Computed values

trigonal RbGeAs [No. 156]
functional: PBEsol+D3
Voigt–Reuss–Hill shear modulus: 20.30 GPa
aggregate Young's modulus Y (VRH): 51.19 GPa
C11: 72.14 GPa
C12: 19.75 GPa
C13: 21.41 GPa

HfTa2W3 [Cmm2]
functional: PET-OMAD-S (machine-learned potential)
Voigt–Reuss–Hill shear modulus: 42.34 GPa
aggregate Young's modulus Y (VRH): 118.7 GPa
ν (Hill average): 0.402
v_L (polycrystal): 3.821 km/s
shear sound speed (polycrystalline): 1.546 km/s
Debye characteristic temperature from elastic data: 202.4 K

monoclinic SrTiNb2O8 [No. 12]
functional: SevenNet-0 (machine-learned potential)
Voigt–Reuss–Hill shear modulus: 26.29 GPa
aggregate Young's modulus Y (VRH): 67.35 GPa
ν (Hill average): 0.281
v_L (polycrystal): 4.779 km/s
shear sound speed (polycrystalline): 2.638 km/s
Debye characteristic temperature from elastic data: 344.0 K

CsBeAs [C2/m]
functional: PET-MAD-S 1.6 (machine-learned potential)
Voigt–Reuss–Hill shear modulus: 12.57 GPa
aggregate Young's modulus Y (VRH): 32.24 GPa
ν (Hill average): 0.283
v_L (polycrystal): 3.185 km/s
shear sound speed (polycrystalline): 1.753 km/s
Debye characteristic temperature from elastic data: 188.6 K

rhombohedral TiSn3S5Se3 [No. 160]
functional: MACE-MPA-0 (machine-learned potential)
Voigt–Reuss–Hill shear modulus: 19.00 GPa
aggregate Young's modulus Y (VRH): 47.60 GPa
C11: 65.69 GPa
C12: 20.42 GPa
C13: 13.71 GPa
C33: 62.10 GPa

orthorhombic Mg3ZnSe2Te2 [No. 38]
functional: PET-OMAD-S (machine-learned potential)
Voigt–Reuss–Hill shear modulus: 14.36 GPa
aggregate Young's modulus Y (VRH): 38.71 GPa
ν (Hill average): 0.348
v_L (polycrystal): 3.912 km/s
shear sound speed (polycrystalline): 1.889 km/s
Debye characteristic temperature from elastic data: 207.1 K

orthorhombic Ta2O5 (ditantalum pentoxide) [No. 65], P = 1.5 GPa
functional: GGA-PBEsol
Voigt–Reuss–Hill shear modulus: 70.39 GPa
aggregate Young's modulus Y (VRH): 192.2 GPa
ν (Hill average): 0.365
v_L (polycrystal): 6.585 km/s
shear sound speed (polycrystalline): 3.037 km/s
expt.: Ta2O5 (phase not stated): shear modulus 58 GPa (effective C44 of textured sputtered film, surface acoustic waves), Young's modulus 144 GPa (film, dual ion beam sputtered, after annealing), Poisson's ratio 0.23 (deposited film), longitudinal speed of sound 4.8 km/s (textured sputtered film, surface acoustic waves), transverse speed of sound 2.6 km/s (textured sputtered film, surface acoustic waves)

tetragonal SnGeTe4 [No. 112]
functional: PET-OMat-S (machine-learned potential)
Voigt–Reuss–Hill shear modulus: 10.49 GPa
aggregate Young's modulus Y (VRH): 25.54 GPa
C11: 24.50 GPa
C12: 3.74 GPa
C13: 13.91 GPa
C33: 31.55 GPa

tetragonal Ti3WAl2 [No. 123]
functional: PET-MAD-S 1.6 (machine-learned potential)
Voigt–Reuss–Hill shear modulus: 57.55 GPa
aggregate Young's modulus Y (VRH): 149.5 GPa
C11: 168.2 GPa
C12: 118.6 GPa
C13: 90.78 GPa
C33: 178.5 GPa

tetragonal Al4AsS3 [No. 139]
functional: PET-OMAD-S (machine-learned potential)
Voigt–Reuss–Hill shear modulus: 37.05 GPa
aggregate Young's modulus Y (VRH): 96.38 GPa
C11: 146.0 GPa
C12: 48.31 GPa
C13: 47.98 GPa
C33: 144.6 GPa

tetragonal TiGeAs [No. 129]
functional: MACE-MPA-0 (machine-learned potential)
Voigt–Reuss–Hill shear modulus: 64.62 GPa
aggregate Young's modulus Y (VRH): 165.5 GPa
C11: 219.7 GPa
C12: 75.71 GPa
C13: 77.46 GPa
C33: 232.2 GPa

orthorhombic CsRbTe2 [No. 26]
functional: PET-OMAD-S (machine-learned potential)
Voigt–Reuss–Hill shear modulus: 8.26 GPa
aggregate Young's modulus Y (VRH): 20.62 GPa
largest normal-mode wavenumber at the simulation cell's Brillouin-zone center: 158.9 cm^-1
mixing energy relative to CsTe and RbTe in the Pbam structure: 5.892 meV per atom
ν (Hill average): 0.248
v_L (polycrystal): 2.251 km/s

cubic Ti6In2O [No. 225]
functional: DFT-LDA
Voigt–Reuss–Hill shear modulus: 58.08 GPa
aggregate Young's modulus Y (VRH): 154.4 GPa
C11: 184.5 GPa
C12: 133.4 GPa
C44: 99.59 GPa
ν (Hill average): 0.329

rhombohedral Ti2Pt2GeSi [No. 160]
functional: PET-OMAD-S (machine-learned potential)
Voigt–Reuss–Hill shear modulus: 63.84 GPa
aggregate Young's modulus Y (VRH): 169.5 GPa
C11: 260.6 GPa
C12: 122.0 GPa
C13: 108.7 GPa
C33: 273.5 GPa

trigonal Ga4Bi2AsSb [No. 156]
functional: MACE-MPA-0 (machine-learned potential)
Voigt–Reuss–Hill shear modulus: 19.16 GPa
aggregate Young's modulus Y (VRH): 50.39 GPa
C11: 69.05 GPa
C12: 34.86 GPa
C13: 28.12 GPa
C33: 89.70 GPa

rhombohedral Ca2AuN [No. 166]
functional: GGA-PBEsol
Voigt–Reuss–Hill shear modulus: 32.03 GPa
aggregate Young's modulus Y (VRH): 81.89 GPa
C11: 106.5 GPa
C12: 36.30 GPa
C13: 39.63 GPa